Computed values

Task: estimate the r2SCAN+rVV10 result for bare 2×1-reconstructed diamond(100), dimers symmetric, following fluorine adsorption to 2.0 × 10¹⁴ cm⁻² (1.01 nm² surface cell) (remark: from a provisional projection; r2SCAN+rVV10's magnetism here may be an artefact).
Answer: arithmetic mean of the F-C ICOHP over added F atoms bonded to 1 C -12.41 eV and mean BO(F–C) by ICOBI, added F bonded to 1 C 0.89